DFT results

- InGa3Al4As8 [R3m]: MACE-MPA-0+D3(BJ) (machine-learned potential) (remark: without LO-TO splitting) highest Γ-point phonon frequency 358 cm^-1